| crystal | case | method | remark | calculated E_gap (counting any defect levels) [eV] |
|---|---|---|---|---|
| monoclinic P21/c HfO2 co-doped with Y (3.12%) and Ta (3.12%) on the cation sublattice | 0 GPa, Hf30YTaO64 quasirandom supercell, single configuration | HSE06 on r2SCAN+rVV10 geometries | not checked against measurements | 5.26 |
| antipolar Pbca phase of ZrO2 with Ni substituted on 6.25% of the cation sites and 3.12% of the O sites vacant for charge compensation | 0 GPa, Zr30Ni2O62 quasirandom supercell, single configuration | r2SCAN+rVV10 | not checked against measurements | 2.44 |